DFT results

| compound | symmetry | theory | remark | energy of mixing from Ga4AlAs3Sb2 and In4AlAs3Sb2 in the R3m structure [meV/atom] |
|---|---|---|---|---|
| In2Ga2AlAs3Sb2 | Cm, monoclinic | MS1 | doubtful: it includes the strain energy of another functional's geometry | 9.041 |